Calculated properties

- CaAuGa2Al (Imm2): DFT-r2SCAN unscreened plasma energy of free electrons 5.49 eV, least unscreened plasma energy over polarisations 5.26 eV, lowest plasmon 13.18 eV, sunlight absorbed by an opaque piece 42 %, daylight through a 10 nm film 16 %, width of hyperbolic range 0.00 eV